Computed values

crystal; case; theory; remark; precursor-state adsorption energy before reaction (negative = bound) [eV]; energy of reaction between isolated reactants and isolated products [eV]; reaction energy at the most stable site found, from separated reactants to separated products [eV]; reaction energy to the adsorbed product state, referenced to the separated reactants, before desorption [eV]; desorption energy of the volatile product [eV]
α-cristobalite SiO2(101) with 4.9 single silanols per nm²; "reaction O-Fe(iPr-amd)* + NH3 → O-Fe(NH2)* + HiPr-amd (co-reactant's ligand exchange; following O-H* + Fe(iPr-amd)2 → O-Fe(iPr-amd)* + HiPr-amd; the grafted Fe is bonded to one O and one OH of the surface; iPr-amd = N,N'-diisopropylacetamidinato), 1.63 nm² cell"; HSE06-D3(BJ)//r2SCAN+rVV10; not checked against measurements; -0.92; 1.19; 0.80; -0.27; 1.46